Simulation summary

crystal, method, remark, "standard deviation over sites of the Fermi level, counted upwards from the conduction band minimum, at which the ion takes two electrons and parts into a neutral O vacancy and a distant ion (charge +1) [eV]"
Cl on O's site in amorphous In-Ga-Zn oxide (In:Ga:Zn = 5:1:6), HISS, "a learned potential made the glass; not checked against measurements; some of the neutral vacancies are shallow in r2SCAN, and may ionise in a larger cell", 0.40
O-site Cl dopant in amorphous InGaZnO (In/Ga/Zn = 1/3/2), HSE06, a learned potential made the glass; not checked against measurements, 0.26
fluorine substituting for oxygen in amorphous indium zinc oxide with In:Zn = 1:5, HSE06, "a learned potential made the glass; not checked against measurements; the sites that gave a value needn't be typical; some of the neutral vacancies are shallow in r2SCAN, and may ionise in a larger cell", 0.28
O-site F dopant in amorphous InGaZnO (In/Ga/Zn = 3/1/2), r2SCAN, "a learned potential made the glass; not checked against measurements; the sites that gave a value needn't be typical; some of the neutral vacancies are shallow in r2SCAN, and may ionise in a larger cell", 0.29